lanthanum(III) hypophosphite (#2), (101) surface plane, outermost layer H (out of H2O), subsurface PO, H, H, H, HO (out of H2O) and PO, from the bulk band edges / r²SCAN / E_vac − E_VBM: 6.6 eV
orthorhombic LaTiO3 (Pnma), neutral La vacancy, La-rich / r2SCAN+U / change in net magnetisation: 1 Bohr magnetons